Simulation summary

With r²SCAN, we obtain for the V_Si–S complex in VSi2 (P6222, #180) (sulfur with 5 V and 7 Si in its coordination shell) a Bader charge of S of -1.12 e and a Bader volume of S of 15.5 Å³.

With r²SCAN, we obtain for interstitial Zn in β-Si3N4 (P63/m) (neutral) (remark: rough, as an atom is too loosely held to be harmonic) an on-site force constant of Zn (softest direction) of 0.7 eV/Å², an on-site force constant of Zn (intermediate direction) of 6.9 eV/Å² and an on-site force constant of Zn (stiffest direction) of 6.9 eV/Å².

With r²SCAN-D4//ωB97X-D3(BJ), we obtain for the pre-reactive complex for the protonolysis reaction MoF5 + CH3OH → Mo(CH3O)F4 + HF in the gas phase (doublet state) (remark: not checked against measurements) an enthalpy at 298 K relative to the separated reactants of -101.0 kJ/mol.

With harmonic transition-state theory on optB88-vdW//rev-vdW-DF2, we obtain for MoOF4* → MoF4* + O* on Mo(110) precovered with 14.3 Al/nm² (surface cell area 1.12 nm²) (remark: the same calculation in rev-vdW-DF2 missed its lab check on clean surfaces' barriers; an adsorbed state may be short-lived; it may split as it lands; the barrier may be far too high, as the path may not begin at the reactant's lowest pose; the barrier may be far too high, as the top wasn't joined to the reactant; no saddle, as the path falls straight to the products; may be too fast, as any rise to the separated fragments isn't counted) a log10 of the forward rate constant in s⁻¹ (200 °C) of 8.1, a log10 of the forward rate constant in s⁻¹ (300 °C) of 8.8 and a log10 of the forward rate constant in s⁻¹ (400 °C) of 9.3.

With harmonic transition-state theory on r²SCAN+rVV10//rev-vdW-DF2, we obtain for the reaction Al(C2H5)* → Al* + C2H5* on Al/Cu-terminated θ-CuAl2(101) (remark: the same calculation in rev-vdW-DF2 missed its lab check on barriers) a log10 of the forward rate constant in s⁻¹ (200 °C) of 4.0, a log10 of the forward rate constant in s⁻¹ (300 °C) of 5.4, a log10 of the forward rate constant in s⁻¹ (400 °C) of 6.4 and a log10 of the backward rate constant in s⁻¹ (300 °C, per site at unit coverages) of 5.5.

With HSE06 (relaxed in HSE06), we obtain for hydrogen interstitial defect in amorphous In-Ga-Mg oxide of metal composition In:Ga:Mg = 1:1:1 (mean over sites, Fermi level at the conduction band minimum, against ½H2) (remark: a learned potential made the glass; not checked against measurements; some of its traps are shallow in r2SCAN, and may ionise in a larger cell) a formation energy (charge -1) of 0.27 eV.

Calculations on the reaction WH2Cp2(g) + 10 H2O(g) → W(s) + 10 CO(g) + 16 H2(g) with optB88-vdW//rev-vdW-DF2 (remark: this method missed its lab check, putting depositions too far uphill) yield an electronic reaction energy of 14.17 eV, a reaction free energy with each gas at 1 bar (200 °C) of 1.41 eV, a reaction free energy with each gas at 1 bar (300 °C) of -0.57 eV and a reaction free energy with each gas at 1 bar (400 °C) of -2.58 eV.

Calculations on TaAl3 (I4/mmm) (D022 structure, under a constant hydrostatic pressure of 4 GPa, in tension along [001], other stresses relaxed, stress and strain counted from the hydrostatic state) with r²SCAN yield a transverse strain (along [100], at 15% tensile strain) of -1.5 %.

Calculations on the germanium-oxygen pair (Ge_Al–O_i) in alpha-Al2O3 (most stable configuration of each charge state) with DD-r²SCAN (remark: the pair may not be bound; not checked against measurements) yield a transition level above valence band (+1/-1) of 4.83 eV, a pressure coefficient of the transition level's height above the valence band (+1/-1) of 3 meV/GPa and a pressure coefficient of the transition level's depth below the conduction band (+1/-1) of 47 meV/GPa.

Calculations on the Pt(CH3)2(CO)2 + CH3OH → Pt(CH3O)(CH3)(CO)2 + CH4 protolysis transition state in the gas phase (along the singlet reaction coordinate) with ωB97X-D3(BJ) yield a H-C distance (forming bond) of 1.36 Å and a H-C Mayer bond order (forming bond) of 0.51.

Calculations on CH3CH2CH2CH3 on Al-terminated Ni2Al3(10-11) with r²SCAN+rVV10//rev-vdW-DF2 (remark: the same calculation in rev-vdW-DF2 missed its lab check on binding energies) yield a harmonic free energy of adsorption at 10 Pa (200 °C) of 0.69 eV, a harmonic free energy of adsorption at 10 Pa (300 °C) of 0.91 eV and a harmonic free energy of adsorption at 10 Pa (400 °C) of 1.12 eV.

Calculations on an O atom (bonded to 5 Zn; 2.78 Å from the defect) at an O vacancy holding one H (charge -1; as H on metal; the missing O was bonded to 1 Ga and 3 Zn; nearest metals Zn at 1.5 Å, Ga at 1.7 Å, Zn at 2.0 Å, Zn at 2.3 Å and Ga at 3.5 Å) in a-InGaZnO (In:Ga:Zn = 1:3:6) with r²SCAN (remark: such values missed their lab check; a learned potential made the glass; metals trap two of the electrons, and in HSE06 such forms are almost never as stable as charge +1) yield a quadrupole coupling C_Q of ¹⁷O of 3.58 MHz and a field-gradient asymmetry η of 0.48.

With HSE06 on r²SCAN geometries, we obtain for Ti-doped Zn2SnO4 (P4122), 6.25% Ti_Zn, 1.5×10²¹ cm⁻³ (ordered array of neutral impurities, 6 nearest-neighbor O, pure host's r2SCAN lattice, local symmetry 2, spin-orbit coupling neglected) (remark: this method missed its lab check) a rise of the absorption edge (undoped host with as many electrons in rigid bands) of 1.384 eV, an optical effective mass (undoped host with as many electrons in rigid bands) of 0.454 m_e and a unscreened plasma energy (undoped host with as many electrons in rigid bands) of 2.17 eV.

Calculations on an O atom (bonded to 2 Ga and 2 Zn; 2.81 Å from the defect) at an O vacancy with one H 5.5 Å away (charge +1; as H on metal; the missing O was bonded to 1 In and 2 Ga; the metals nearest to the vacant site are Ga at 1.8 Å, Ga at 2.1 Å, In at 2.3 Å, Ga at 2.8 Å and Ga at 3.3 Å) in a-InGaZnO (In:Ga:Zn = 2:3:1) with r²SCAN (remark: such values missed their lab check; a learned potential made the glass) yield a quadrupole coupling C_Q of ¹⁷O of 2.71 MHz and a field-gradient asymmetry η of 0.77.

With ωB97M-V/SMD//B3LYP-D4, we obtain for the intermediate in the aqueous cleavage of the Si-N bond of SiCl(OH)2-NHSiH3 (a cluster model of nitride with leftover Cl) by HF2⁻ (3 further explicit waters, etchant at 1 mol/L, associative path; at this point: adduct) a Si-N Wiberg bond order (bond to the leaving group) of 0.46, an intrinsic atomic orbital charge on the central Si of 1.80 e, an intrinsic atomic orbital charge on the leaving N of -0.96 e and a Si-F Wiberg bond order (new bond) of 0.58.

Calculations on gaseous Cr(CO)4(SMe2) (name: tetracarbonyl(dimethyl sulfide)chromium) with ωB97M-V without VV10//ωB97X-D3(BJ) (remark: not checked against measurements) yield a mean static electronic polarizability of 21.5 Å³.